Computed values

| Formula | Case | Method | Remark | log10 of the pseudo-first-order rate constant (s⁻¹) for reaction of a free site with the gas at 1 Torr and 100 °C | log10 of the pseudo-first-order rate constant (s⁻¹) for reaction of a free site with the gas at 1 Torr and 200 °C | log10 of the pseudo-first-order rate constant (s⁻¹) for reaction of a free site with the gas at 1 Torr and 300 °C | log10 of the pseudo-first-order rate constant (s⁻¹) for reaction of a free site with the gas at 1 Torr and 400 °C | log_10 k(100 °C) for barrier crossing by the adsorbed reactant (k in s⁻¹) | log_10 k(200 °C) for barrier crossing by the adsorbed reactant (k in s⁻¹) |
|---|---|---|---|---|---|---|---|---|---|
| α-cristobalite SiO2(101) with a single-silanol density of 4.9 nm⁻² | reaction O-SiMeCl2* + NH3 → O-SiMeCl(NH2)* + HCl (co-reactant's ligand exchange; following O-H* + SiMeCl3 → O-SiMeCl2* + HCl; the grafted Si is bonded to one O of the surface), 1.63 nm² cell | transition-state theory on RPBE//r2SCAN+rVV10 | r2SCAN+rVV10 missed its lab check on barriers | -8.9 | -6.9 | -5.5 | -4.6 | -3.5 | -0.5 |